Computed values

compound, space group, method, result
Y₂ScHfAs₄ (yttrium scandium hafnium arsenide), #10, DFT (r2SCAN), PDOS(E_F) of yttrium 4d orbitals per eV per atom of Y 0.27; PDOS(E_F) of scandium 3d orbitals per eV per atom of Sc 0.31; PDOS(E_F) of hafnium 5d orbitals per eV per atom of Hf 0.49; PDOS(E_F) of arsenic 4s orbitals per eV per atom of As 0.003; PDOS(E_F) of arsenic 4p orbitals per eV per atom of As 0.073
Gd2B5, P21/c, DFT (r2SCAN), PDOS(E_F) of gadolinium 5d orbitals per eV per atom of Gd 0.33; PDOS(E_F) of gadolinium 4f orbitals per eV per atom of Gd 0.021; PDOS(E_F) of boron 2p orbitals per eV per atom of B 0.067
BaSr₂LaPt intermetallic, #123, DFT (r2SCAN), PDOS(E_F) of barium 5d orbitals per eV per atom of Ba 1.07; PDOS(E_F) of strontium 4d orbitals per eV per atom of Sr 0.48; PDOS(E_F) of lanthanum 5d orbitals per eV per atom of La 1.05; PDOS(E_F) of lanthanum 4f orbitals per eV per atom of La 0.091; PDOS(E_F) of platinum 5d orbitals per eV per atom of Pt 0.088
Li₄MnPu₃Se₈ (lithium manganese plutonium selenide), #166, DFT (r2SCAN), PDOS(E_F) of manganese 3d orbitals per eV per atom of Mn 0.045; PDOS(E_F) of plutonium 6d orbitals per eV per atom of Pu 0.040; PDOS(E_F) of plutonium 5f orbitals per eV per atom of Pu 2.60; PDOS(E_F) of selenium 4p orbitals per eV per atom of Se 0.059
Sc₂MgAg₂ intermetallic, #127, DFT (r2SCAN), PDOS(E_F) of scandium 3d orbitals per eV per atom of Sc 1.65; PDOS(E_F) of silver 4d orbitals per eV per atom of Ag 0.053
ScZrTi₂Bi₂ intermetallic, #107, DFT (r2SCAN), PDOS(E_F) of scandium 3d orbitals per eV per atom of Sc 0.49; PDOS(E_F) of zirconium 4d orbitals per eV per atom of Zr 0.88; PDOS(E_F) of titanium 3d orbitals per eV per atom of Ti 0.73; PDOS(E_F) of bismuth 6s orbitals per eV per atom of Bi 0.003; PDOS(E_F) of bismuth 6p orbitals per eV per atom of Bi 0.051
Fe7Ga, I4/mmm, DFT (r2SCAN), PDOS(E_F) of iron 3d orbitals per eV per atom of Fe 0.50; PDOS(E_F) of gallium 4s orbitals per eV per atom of Ga 0.044; PDOS(E_F) of gallium 4p orbitals per eV per atom of Ga 0.23
SrPt₂Al₂ intermetallic, #129, DFT (r2SCAN), PDOS(E_F) of strontium 4d orbitals per eV per atom of Sr 0.42; PDOS(E_F) of platinum 5d orbitals per eV per atom of Pt 0.28; PDOS(E_F) of aluminum 3p orbitals per eV per atom of Al 0.48